First-principles data

According to GGA-PBEsol, the (121) TB in monoclinic HfO2 (remark: not checked against measurements) has a work of separation of 2.03 J/m².
At the r²SCAN+rVV10 level, isolated Fe atom on substrate-free 1T-PtSe2 single layer with a cross-layer Se vacancy pair on nearest-neighbour top and bottom sites (remark: this method missed its lab check) shows a binding energy (at its deepest site, against the free atom, positive if bound) of 4.88 eV, an energy relative to the free atom (at the transition state for passing through) of -4.03 eV, an energy relative to bulk Fe (at its deepest site) of 0.01 eV, an energy relative to bulk Fe (at the transition state for passing through) of 0.85 eV, an energy relative to an adatom on the pristine sheet (at its deepest site) of -2.71 eV and an energy relative to an adatom on the pristine sheet (at the transition state for passing through) of -1.86 eV.